Calculated properties

trigonal InSnCrCl6 (P3, trigonal) was studied in r2SCAN+rVV10, where its formation enthalpy equals -1.32 eV per atom.
Within BEEF-vdW, triclinic As9Se4S2 (P-1, triclinic) (remark: doubtful: it includes the strain energy of another functional's geometry) is found to have a formation enthalpy of -0.01 eV per atom.
trigonal Sn6Ge5C (P3m1, trigonal) was studied in PET-MAD-S 1.6 (machine-learned potential), where its formation enthalpy equals 0.34 eV per atom.
Within r2SCAN, orthorhombic CaLaInSn (Amm2, orthorhombic) is found to have a formation enthalpy of -0.76 eV per atom.